First-principles data

Task: estimate the rev-vdW-DF2 result for one substitutional magnesium atom on the molybdenum sublattice 1.7 Å below the hexagonal MoSi2(10-11) surface terminated by silicon (structural relaxation displaces magnesium from the site) (remark: this method missed its lab check on pure metals).
Answer: substitutional energy of Mg at the Mo site (μ_Mg and μ_Mo from the pure solids) 1.28 eV and segregation energy relative to the equivalent site 4.6 Å below the surface (negative if this site is favored) -1.28 eV

Q: What does rev-vdW-DF2 give for the Sc-terminated ScSi(010) slab with one N atom substituted for Sc in its uppermost atomic plane (c shortest, b longest axis, N relaxes away from the substitutional position) (remark: this method missed its lab check on pure metals; metastable, as the impurity lies lower away from the site)?
A: The substitution energy of N for Sc (N referenced to gas-phase NH3 minus 3/2 H2, Sc to solid Sc) is 2.16 eV.

Q: What does RPBE on rescaled rev-vdW-DF2 geometries give for Si/Ti-terminated TiSi(210) with one Si atom 3.4 Å below the surface replaced by I (in the b < c < a setting) (remark: the same calculation in rev-vdW-DF2 missed its lab check on pure metals)?
A: The energy to replace one silicon atom with iodine, referred to gaseous HI less half a molecule of H2 and to solid silicon is 4.45 eV and the segregation energy relative to the equivalent site 5.0 Å below the surface (negative if this site is favored) is 0.04 eV.

Task: estimate the RPBE on r2SCAN geometries result for substitutional beryllium on an titanium site in a-TiB2 (site average) (remark: not checked against measurements; a learned potential made the glass).
Answer: substitution energy with bulk Be and bulk Ti as reference states 2.27 eV

Task: estimate the BEEF-vdW on rescaled rev-vdW-DF2 geometries result for a single H_Si defect 1.9 Å beneath the Si-terminated TaSi2(10-12) surface (side-of-vacancy site for H, vacancy formation energy included) (remark: the same calculation in rev-vdW-DF2 missed its lab check on pure metals; metastable, as a structure with a displaced host atom lies over 1 eV lower).
Answer: ΔE_sub for H replacing Si, gas-phase ½ H2 and solid Si references 2.70 eV and segregation energy relative to the equivalent site 4.2 Å below the surface (negative if this site is favored) 0.10 eV

Task: estimate the RPBE on rescaled rev-vdW-DF2 geometries result for the Si/Ti-terminated (0001) face of Ti5Si3 with one silver atom substituted at a top-layer silicon site (structural relaxation displaces silver from the site) (remark: the same calculation in rev-vdW-DF2 missed its lab check on pure metals).
Answer: substitutional energy of Ag at the Si site (μ_Ag and μ_Si from the pure solids) 1.64 eV and segregation energy relative to the equivalent site 5.1 Å below the surface (negative if this site is favored) -1.19 eV

Task: estimate the RPBE on rescaled rev-vdW-DF2 geometries result for a single P_Ti substitution 2.2 Å below the (100) surface of TiN (remark: the same calculation in rev-vdW-DF2 missed its lab check on pure metals).
Answer: substitution energy of P for Ti (P referenced to gas-phase PH3 minus 3/2 H2, Ti to solid Ti) 5.82 eV and segregation energy relative to the equivalent site 4.2 Å below the surface (negative if this site is favored) -0.02 eV

Task: estimate the r2SCAN+rVV10 on rescaled rev-vdW-DF2 geometries result for Nb-doped Rh(100) (one substitutional Nb in the topmost layer) (remark: the same calculation in rev-vdW-DF2 missed its lab check on pure metals).
Answer: substitutional energy of Nb at the Rh site (μ_Nb and μ_Rh from the pure solids) -1.53 eV and segregation energy relative to the equivalent site 3.7 Å below the surface (negative if this site is favored) 0.22 eV

Q: What does r2SCAN+rVV10 on rescaled rev-vdW-DF2 geometries give for Pt in place of one Ta atom 0.6 Å below the N-terminated ε-TaN(10-11) surface (remark: the same calculation in rev-vdW-DF2 missed its lab check on pure metals)?
A: The substitutional energy of Pt at the Ta site (μ_Pt and μ_Ta from the pure solids) is 1.89 eV.

Task: estimate the RPBE on rescaled rev-vdW-DF2 geometries result for one Zr atom filling a single Si vacancy in the uppermost plane of the Co/Si-terminated CoSi2 (110) facet (remark: the same calculation in rev-vdW-DF2 missed its lab check on pure metals).
Answer: substitutional energy of Zr at the Si site (μ_Zr and μ_Si from the pure solids) -0.23 eV and segregation energy relative to the equivalent site 3.8 Å below the surface (negative if this site is favored) -0.65 eV

Q: What does RPBE on rescaled rev-vdW-DF2 geometries give for one rhodium atom incorporated on the silicon sublattice of NiSi at 5.0 Å below the Ni/Si-terminated (010) face (c > a > b cell setting) (remark: the same calculation in rev-vdW-DF2 missed its lab check on pure metals)?
A: The substitutional energy of Rh at the Si site (μ_Rh and μ_Si from the pure solids) is 1.75 eV.

Q: What does RPBE on rescaled rev-vdW-DF2 geometries give for the Al3Ti(110) slab with one Nb atom substituted at the Ti site 1.3 Å below its Al-terminated surface (remark: the same calculation in rev-vdW-DF2 missed its lab check on pure metals)?
A: The substitutional energy of Nb at the Ti site (μ_Nb and μ_Ti from the pure solids) is -0.15 eV and the segregation energy relative to the equivalent site 4.0 Å below the surface (negative if this site is favored) is -0.04 eV.

Q: What does r2SCAN+rVV10 on rescaled rev-vdW-DF2 geometries give for the Al/Ru-terminated (110) face of RuAl with one iridium atom substituted at a top-layer aluminum site (remark: the same calculation in rev-vdW-DF2 missed its lab check on pure metals; the slab may have a lower magnetic state)?
A: The substitutional energy of Ir at the Al site (μ_Ir and μ_Al from the pure solids) is 2.01 eV and the segregation energy relative to the equivalent site 4.2 Å below the surface (negative if this site is favored) is -0.24 eV.

Task: estimate the rev-vdW-DF2 result for one rhodium atom incorporated on the iridium sublattice of IrAl at 4.4 Å below the Al/Ir-terminated (110) face (remark: this method missed its lab check on pure metals).
Answer: substitutional energy of Rh at the Ir site (μ_Rh and μ_Ir from the pure solids) -0.25 eV

Q: What does RPBE on r2SCAN geometries give for substitutional zinc on an tantalum site in a-Cu50Ta50 (site average) (remark: not checked against measurements; a learned potential made the glass; only 2 sites gave a value)?
A: The substitution energy with bulk Zn and bulk Ta as reference states is 0.27 eV.

Task: estimate the RPBE on r2SCAN geometries result for Zr on Ta's site in amorphous Cu50Ta50 (mean over sites) (remark: not checked against measurements; a learned potential made the glass; only 2 sites gave a value).
Answer: substitution energy with bulk Zr and bulk Ta as reference states -0.03 eV